Calculations on FeRhTaTi in F-43m, cubic with r2SCAN+rVV10 yield a formation energy of -0.35 eV/atom.

With PBEsol, we obtain for ReNi7 in Fm-3m a formation energy of 0.07 eV/atom.

Calculations on GeMgMn2O6 in R3, rhombohedral with OFR2 (remark: doubtful: it includes the strain energy of another functional's geometry) yield a formation energy of -2.01 eV/atom.

With PBEsol, we obtain for C2Ge3Sn in P3m1, trigonal a formation energy of 0.64 eV/atom.

Calculations on HfP4Zr3 in P3m1, trigonal with MS0 (remark: doubtful: it includes the strain energy of another functional's geometry) yield a formation energy of -1.40 eV/atom.

With r²SCAN, we obtain for Pb4Hg2S5Se in P3m1 a formation energy of -0.37 eV/atom.

Calculations on AlO8Ta2Ti in P2, monoclinic with PBEsol yield a formation energy of -2.98 eV/atom.

With r²SCAN, we obtain for W5TiN6 in P3m1 (remark: doubtful: two programs disagree under PBEsol) a formation energy of -0.36 eV/atom.